First-principles data

anhydrous carnotite (KUVO₆) was studied in DFT-r2SCAN, where its density ρ equals 4.92 g/cc, its energy above the convex hull of competing phases equals -42 meV atom⁻¹ and its atomization energy per atom equals 6.03 eV/atom.
La₄B₆O₁₅ in C2/c was studied in DFT-r2SCAN, where its density ρ equals 5.33 g/cc, its energy above the convex hull of competing phases equals 23 meV atom⁻¹ and its atomization energy per atom equals 7.00 eV/atom.